LDA predicts that a sheet of VSn2S6 (+1% biaxial strain in its plane) has a density of states within about 0.2 eV of the Fermi energy of 0.455 states/eV per atom, a spin polarization near the Fermi level of 72.11 % and a largest local magnetic moment (spin contribution) of 0.809 μB.
RPBE predicts that Ga3Al3P5As in P3m1 (+1% biaxial strain in the (0001) plane) has a hole effective mass (harmonic mean over directions) of 0.312 m_e, a ΔE vs. the undeformed cell of 2.248 meV/atom and an average in-plane stress (σxx + σyy)/2 (tensile > 0) of 1.660 GPa.
r2SCAN predicts that BeS in #136 has a conduction-band effective mass of 0.46 m_e.
r2SCAN+D3(BJ) predicts that WMo3S2Se6 in Cm (-3% biaxial strain in the (100) plane) has a maximum first-shell bond length around sulfur of 2.389 Å and a strain along the (100) plane normal of 1.347 %.